Calculated properties

crystal, functional, remark, result, expt.
a-Sc0.7Hf0.3O1.65 on WS2 monolayer, r²SCAN with hybrid band edges, a learned potential made the glass; this method failed its lab check, electron barrier 2.224 eV; hole barrier 1.654 eV, -
amorphous Ge0.7Hf0.3O2 on monolayer MoTe2, r²SCAN with hybrid band edges, a learned potential made the glass; this method failed its lab check, electron barrier 0.356 eV; hole barrier 4.856 eV, -
orthorhombic Ru2Si(010) on orthorhombic GdAlO3(001), r²SCAN+rVV10 with HSE06 band edges, this method failed a lab check: a barrier's change between two metals on one substrate; 4f levels left out, electron barrier 2.99 eV; hole barrier 3.84 eV, -
Au(100)/SnO monolayer junction, r²SCAN+rVV10 with HSE06 band edges, "this method failed a lab check: a barrier's change between two contacts, against spectra", electron barrier 1.568 eV; hole barrier 2.42 eV, -
Ge(110) contacted by WRh3, r²SCAN with HSE06 band edges, this method failed its lab check, electron barrier 0.67 eV; hole barrier -0.02 eV, -
C49 ZrSi2(001) on tetragonal CdZnTe2(100) [zincblende (110)], r²SCAN+rVV10 with HSE06 band edges, this method failed a lab check: a barrier's change between two metals on one substrate, electron barrier 0.53 eV; hole barrier 1.00 eV, -
Hf on ZnO(0001), r²SCAN with HSE06 band edges, this method failed its lab check, electron barrier -0.22 eV; hole barrier 2.71 eV, -
interface between Nb(110) and polar orthorhombic hafnia-type HfO2(100), r²SCAN+rVV10 with HSE06 band edges, -, electron barrier 1.73 eV, -
AlGaN2(0001) contacted by VRh3, r²SCAN with HSE06 band edges, this method failed its lab check, electron barrier 2.51 eV; hole barrier 1.68 eV, -
Pb(111)/SnSe monolayer junction, r²SCAN+rVV10 with HSE06 band edges, "this method failed a lab check: a barrier's change between two contacts, against spectra", electron barrier 0.552 eV; hole barrier 0.994 eV, -
β-Ga2O3(001) contacted by TaMoN, r²SCAN with HSE06 band edges, this method failed its lab check, electron barrier -0.05 eV; hole barrier 4.24 eV, -
"Si(111) contacted by TiSi2, with Cl segregated at the interface", r²SCAN with HSE06 band edges, this method failed its lab check, electron barrier 0.37 eV; hole barrier 0.75 eV, -
C2/c Pd5B2(201) on R-3c TeO3(10-11), r²SCAN+rVV10 with HSE06 band edges, this method failed a lab check: a barrier's change between two metals on one substrate, electron barrier -0.22 eV; hole barrier 3.36 eV, -
α-W(100) on SiO2(001) [I-42d], r²SCAN+rVV10 with HSE06 band edges, this method failed a lab check: a barrier's change between two metals on one substrate, electron barrier 2.92 eV; hole barrier 4.91 eV, W on SiO2 (amorphous): Schottky barrier for electrons 3.6 eV (film)
a-MgO0.86N0.1 on WS2 monolayer, r²SCAN with hybrid band edges, a learned potential made the glass; this method failed its lab check, electron barrier 2.098 eV; hole barrier -0.003 eV, -
interface between W(110) and LiAlO2(100), r²SCAN+rVV10 with HSE06 band edges, -, electron barrier 2.41 eV, -